DFT results

| compound | system | functional | remark | result |
|---|---|---|---|---|
| clean InP(110) | surface In atom (bonded to 3 P, and to O of the adsorbate; 2.6 Å below the adsorbate-free surface's top heavy atom) beside reacted RuO4 (split into O3Ru (on In and P) and O (on In and P)), surface coverage 0.68 nm⁻² | HSE06 ΔSCF on r2SCAN+rVV10 geometries | its lab check passed, but had no case like this; other products may be lower | In 3d5/2 relative binding energy (substrate line set to zero) 0.25 eV |
| clean (111) facet of bixbyite-structured In2O3 | surface In atom (bonded to 5 O, and to O of the adsorbate; 0.9 Å below the adsorbate-free surface's top heavy atom; one of 2 alike) beside reacted HCOOH (split into CHO2 (on In) and H (on O)), surface coverage 0.56 nm⁻² | HSE06 ΔSCF on r2SCAN+rVV10 geometries | other products may be lower | In 3d5/2 relative binding energy (substrate line set to zero) 0.20 eV |
| clean In0.5Ga0.5As(110) | surface In atom (bonded to 2 As, and to 2 O of the adsorbate; 0.7 Å below the adsorbate-free surface's top heavy atom) beside intact adsorbed RuO4, surface coverage 0.69 nm⁻² | r2SCAN ΔSCF on r2SCAN+rVV10 geometries | its lab check passed, but had no case like this; the alloy is an ordered stand-in; a bond of the surface opens | In 3d5/2 relative binding energy (substrate line set to zero) 0.45 eV; In 3d5/2 XPS shift due to initial-state effects, measured from the substrate's own peak 0.09 eV; core-hole screening contribution to the In 3d5/2 BE shift relative to the substrate signal 0.36 eV |
| bare Cu(111) surface | In atom (bonded to 3 Cu of the surface) of reacted InI3 (split into In (on Cu) and 3 × I (on Cu)), surface coverage 1.14 nm⁻² | PBEsol ΔSCF on r2SCAN+rVV10 geometries | not checked against measurements; other products may be lower | In 3d5/2 BE shift from In with 3 bonded I neighbors in InI3 vapor (WF of the adsorbate-free surface added) -3.23 eV |
| GaAs (110) face with all top gallium sites singly occupied by OH and all top arsenic sites singly occupied by hydrogen | In atom (in C2H6In; bonded to 2 C, and to 2 O of the surface) of the adsorbed product of the step O-H* + InMe3 → O-InMe2* + CH4, surface coverage 0.74 nm⁻² | PBEsol ΔSCF on r2SCAN+rVV10 geometries | not checked against measurements; the surface is metastable, as it has a lower form; the product may have lower forms | ΔBE(In 3d5/2) vs. In bonded to 3 C in InMe3(g) -1.70 eV |
| dimerized Si(100) (2×1) with a monolayer of Br, one on each dimer atom | In atom (in C2H6In; bonded to 2 C, and to Br of the surface) of reacted InMe3 (split into C2H6BrIn (with Br from the slab, with no bond to the surface) and CH3 (on Si)), surface coverage 0.85 nm⁻² | HSE06 ΔSCF on r2SCAN+rVV10 geometries | not checked against measurements; other products may be lower | ΔBE(In 3d5/2) vs. In bonded to 3 C in InMe3(g) -0.59 eV |
| amorphous InGaZnO4 bearing 6.9 OH groups per square nanometer | In atom (in ClHInO; bonded to O and Cl, and to 3 O of the surface) of the adsorbed product of the step O-InCl2* + H2O → O-InCl(OH)* + HCl (earlier: InCl3 monomer binds at O-H and loses Cl as HCl), surface coverage 0.86 nm⁻² | r2SCAN ΔSCF on r2SCAN+rVV10 geometries | its lab check passed, but had no case like this; one small patch, and a learned potential made the glass; the surface is metastable, as it has a lower form; the product may have lower forms | In 3d5/2 relative binding energy (substrate line set to zero) 0.93 eV; In 3d5/2 XPS shift due to initial-state effects, measured from the substrate's own peak 0.69 eV; core-hole screening contribution to the In 3d5/2 BE shift relative to the substrate signal 0.24 eV |